Q: What does r2SCAN+rVV10 give for the reaction Si-O + HBr → Si-Br + H-O of one molecule with one Si-O bond in non-crystalline SiOCN with 11 atom % H (represented by Si40O40N18C10H14) (one scissile bond of 1.63 Å selected for a low-lying transition state, with 4 O around the target Si and 2 Si around the leaving O, whose other bond is at 156° to it) (remark: the glass is a bond-switching model)?
A: The ΔE_ZPE (free gas + empty glass → pre-reactive complex) is 0.04 eV, the zero-point energy correction to the transition-state energy relative to the free gas and the empty glass is 0.10 eV and the zero-point contribution to the energy of reaction (referenced to the isolated molecule and pristine glass) is 0.15 eV.

Q: What does r2SCAN+rVV10 give for the reaction Ge-S + HCl → Ge-Cl + H-S of one molecule with one Ge-S bond in GeS2 in non-crystalline form (one scissile bond of 2.35 Å selected for a low-lying transition state, with 2 S around the target Ge and 2 Ge around the leaving S, whose other bond is at 83° to it) (remark: a learned potential made the glass)?
A: The ΔE_ZPE (free gas + empty glass → pre-reactive complex) is 0.04 eV.

Task: estimate the r2SCAN+rVV10 result for the reaction Ge-Se + H2 → Ge-H + H-Se of one molecule with one Ge-Se bond in amorphous GeSe (at one 2.52 Å bond picked as typical, with the attacked Ge bonded to 3 Se, and the leaving Se to 2 Ge at an angle of 109° to the bond) (remark: a learned potential made the glass; includes a lasting rearrangement of the glass).
Answer: ΔE_ZPE (free gas + empty glass → pre-reactive complex) 0.10 eV